Calculated properties

diamond cubic Si (Fd-3m), B on Si's site next to interstitial Ni, charge 0, spin 1/2, about Cs symmetry, nucleus: Si with 4 Si at 2.36 to 2.44 Å and 1 Ni at 2.44 Å, 2.44 Å from the atom with the most spin, mean of 2 alike / hybrid DFT (HSE06) (remark: the isotropic part lacks core polarization) / smallest-magnitude principal value of the ²⁹Si hyperfine tensor: -2.96 MHz / ²⁹Si hyperfine parameter A_2 (principal values ordered by magnitude): -5.29 MHz / largest-magnitude principal component of A(²⁹Si): -14.2 MHz